Q: What does r²SCAN+U give for FeNbO3F (P21/m)?
A: The average electron effective mass is 3.20 m₀.

Q: What does r²SCAN+rVV10 give for TeOF2 (Pnna)?
A: The average electron effective mass is 2.00 m₀.

Task: estimate the r²SCAN+rVV10 result for CsYMgS3 (Cmcm).
Answer: average electron effective mass 0.82 m₀

Task: estimate the r²SCAN+rVV10 result for MgIn2Br3Cl (Immm).
Answer: average electron effective mass 0.49 m₀